Calculated properties

compound  space group  case  theory  remark  activation energy of diffusion with equilibrium vacancies (Zr-rich) [eV]  activation energy of diffusion with equilibrium vacancies (Si-rich) [eV]
ZrSi2  #63  Ni diffusion via vacancies, replacing Zr, paired with a vacancy on the Zr sublattice, axis lengths c < a < b, element-rich limits from the pure elements or spontaneous vacancy formation, ignoring other compounds  DFT (r2SCAN)  this method missed its lab check; diffusion in real samples may be far faster  6.31  4.73